Calculated properties

crystal  system  theory  remark  base-10 logarithm of the per-bond Eyring rate in s⁻¹ at 80 °C and an etchant concentration of 1 mol L⁻¹
the aqueous cleavage of the Si-N bond of Si(OH)3-NHSi(CH3)3 (a cluster model of SiCN) by HF  3 further explicit waters, etchant at 1 mol/L, associative path  ωB97M-V/C-PCM//B3LYP-D4  this method missed its lab check; the change with temperature is unreliable; ωB97M-V's Si-N barriers are far below those from measured etch rates  7.3